Compound & Case & Theory & Remark & Core-level O 1s binding energy (from the Fermi level, calibrated to one measured line) [eV] \\
\hline
adsorbate-free Ir (111) facet & O atom (in O2; bonded to O, and to 2 Ir of the surface) of reacted O3 (split into O2 (on Ir) and O (on Ir)), at a coverage of 0.98/nm² & PBEsol ΔSCF on r2SCAN+rVV10 geometries & other products may be lower & 531.59 \\